Calculated properties

With HSE06, we obtain for La_Hf–C_O in m-HfO2 (charge -2, spin 1/2, on the O site with 4 Hf at a mean 2.20 Å, about C1 symmetry, nucleus: O with 3 Hf at 2.03 to 2.10 Å, 2.84 Å from the atom with the most spin) a PAW-sphere p spin population of the atom of 0.008 electrons.
With HSE06, we obtain for Zn_Ga–Zn_Ga in wurtzite GaN (space group P6_3mc) (charge 0, spin 1, about Cs symmetry, nucleus: N with 2 Ga at 1.93 Å and 2 Zn at 2.06 Å, with the most spin) (remark: probably depends on the cell's size) a PAW-sphere p spin population of the atom of 0.416 electrons.
With HSE06, we obtain for Cl on O's site next to N on O's site in alpha-Al2O3 (space group R-3c) (charge +1, spin 1/2, about C1 symmetry, nucleus: O with 4 Al at 1.87 to 1.97 Å, 2.81 Å from the atom with the most spin) a PAW-sphere p spin population of the atom of 0.012 electrons.
Calculations on Sr_Zr–F_O in monoclinic ZrO2 (space group P2_1/c) (charge 0, spin 1/2, on the O site with 3 Zr at a mean 2.09 Å, about C1 symmetry, nucleus: O with 1 O at 2.09 Å and 4 Zr at 2.21 to 2.44 Å, 2.09 Å from the atom with the most spin) with HSE06 (remark: this charge is never the stable one) yield a PAW-sphere p spin population of the atom of 0.355 electrons.
Calculations on Pd on Zn's site in wurtzite ZnO (space group P63mc) (charge -1, spin 1/2, about Cs symmetry, nucleus: O with 4 Zn at 1.98 to 1.99 Å, 3.09 Å from the atom with the most spin) with HSE06 yield a PAW-sphere p spin population of the atom of 0.015 electrons.
With HSE06, we obtain for P_Si–Ge_Si in β-Si3N4 (space group P6_3/m) (charge 0, spin 1/2, about C1 symmetry, nucleus: N with 1 P at 1.57 Å, 1 Si at 1.72 Å and 1 Ge at 2.02 Å, 2.02 Å from the atom with the most spin) (remark: this charge is never the stable one) a PAW-sphere p spin population of the atom of 0.070 electrons.
With HSE06, we obtain for a Cd_Si center in α-quartz SiO2 (charge +2, spin 2, about C2 symmetry, nucleus: O with 1 Si at 1.68 Å and 1 Cd at 2.13 Å, with the most spin, mean of 4 alike) (remark: a lower, rearranged state exists; the ground state is unsure) a PAW-sphere p spin population of the atom of 0.692 electrons.
With HSE06, we obtain for Ti_Al–Be_Al in wurtzite AlN (space group P6_3mc) (charge +1, spin 1/2, about Cs symmetry, nucleus: N with 4 Al at 1.89 to 1.90 Å, 2.89 Å from the atom with the most spin, mean of 2 alike) a PAW-sphere p spin population of the atom of 0.032 electrons.
Calculations on O_N–Mg_B in hexagonal BN (at the measured lattice, charge -1, spin 1/2, about Cs symmetry, nucleus: N with 3 B at 1.43 to 1.48 Å, 1.48 Å from the atom with the most spin, mean of 2 alike) with HSE06 yield a PAW-sphere p spin population of the atom of 0.015 electrons.
Calculations on Si_Ga–Mg_Ga in monoclinic Ga2O3 (charge +1, spin 1/2, on the Ga site with 4 O at a mean 1.84 Å and the Ga site with 6 O at a mean 2.00 Å, about C1 symmetry, nucleus: O with 2 Ga at 1.92 to 2.09 Å and 1 Mg at 2.14 Å, with the most spin) with HSE06 yield a PAW-sphere p spin population of the atom of 0.698 electrons.
Calculations on F on O's site next to Mg on Hf's site in HfZrO4 (space group Pc) (polar orthorhombic phase, Hf and Zr in alternate (001) planes, charge 0, spin 1/2, on the O site with 1 Hf and 2 Zr at a mean 2.11 Å, about C1 symmetry, nucleus: O with 1 Mg at 2.10 Å, 1 Hf at 2.26 Å and 1 Zr at 2.27 Å, with the most spin) with HSE06 (remark: this charge is never the stable one) yield a PAW-sphere p spin population of the atom of 0.678 electrons.
Calculations on O_i–Ge_Y in cubic Y2O3 (space group Ia-3) (charge +2, spin 1/2, on the Y site with 6 O at a mean 2.28 Å, about C1 symmetry, nucleus: O with 3 Y at 2.26 to 2.35 Å and 1 O at 2.58 Å, with the most spin) with HSE06 yield a PAW-sphere p spin population of the atom of 0.665 electrons.
Calculations on B_Si–B_Si in Si2N2O (space group Cmc2_1) (charge -1, spin 1/2, about C1 symmetry, nucleus: N with 2 B at 1.68 to 1.69 Å and 1 Si at 1.79 Å, with the most spin) with HSE06 yield a PAW-sphere p spin population of the atom of 0.556 electrons.
Calculations on Ga on Ge's site next to Si on Ge's site in rutile GeO2 (space group P42/mnm) (charge 0, spin 1/2, about Cs symmetry, nucleus: O with 1 Si at 1.84 Å, 1 Ge at 2.05 Å and 1 Ga at 2.08 Å, with the most spin) with HSE06 yield a PAW-sphere p spin population of the atom of 0.642 electrons.